First-principles data

When CuBa2O2Br (space group No. 166) is calculated with r²SCAN+rVV10, the bulk modulus K is 48 GPa.
We ran DFT-r2SCAN on Cu26Y (space group No. 225) and found that its bulk modulus K is 147 GPa.